DFT results

formula, symmetry, system, functional, theoretical electronic band gap [eV], measured
SnSi4C5, Imm2, "+1% biaxial strain in the (001) plane, other dimensions held", HSE06@PBE, 1.8, -
Zr₃HfCN₃, "P3m1, trigonal", -, DFT (LDA), 0.0, -
orthorhombic zinc silicon nitride, -, "+1.5% uniaxial strain along [100], other dimensions held", HSE06@PBE, 4.8, -
orthorhombic NaTaO3, Pnma, -, HSE06@PBE, 4.5, "band gap 4.0 eV (perovskite, approximate)"
MoSeTe, "P6̄m2, hexagonal", -1.5% biaxial strain in the (0001) plane, GLLB-SC, 0.5, -
zirconium oxysulfide, "F4̄3m, cubic", -, PBE0@PBE, 3.3, -
NbZrN₂, "P4/mmm, tetragonal", +1% uniaxial strain along [001], DFT (PBEsol), 0.0, -
InCu₂AlO₄, "P3̄m1, trigonal", -0.8% biaxial strain in the (0001) plane, hybrid DFT (HSE06), 2.1, -
NiCaSi₂O₆, "C2/c, monoclinic", -1% uniaxial strain along [001], DFT (PBE), 1.6, -
NiPdGeSi, "Pmn2₁, orthorhombic", -3% biaxial strain in the (001) plane, DFT (PBE), 0.0, -
SnGeSi6, P-42m, +1.5% uniaxial strain along [110], GW (G0W0@PBE), 0.5, -
WTiO₅, "I4mm, tetragonal", at 20 GPa, HSEsol, 2.4, -